With HSE, we obtain for Ra₃BaSrO(O₂)₄ [P4/nmm] a theoretical Eg^dir of 3.93 eV.